Within PBE0, La at the Hf position next to Ta at the Hf position in ferroelectric orthorhombic hafnia (remark: some electrons of La_Hf–Ta_Hf(-4) may be the host's own; La_Hf–Ta_Hf(-4) may not be converged; some electrons of Ta_Hf(-3) may be the host's own) is found to have a binding energy (positive if they attract) (La_Hf(-1) + Ta_Hf(-3) → La_Hf–Ta_Hf(-4)) of 0.01 eV.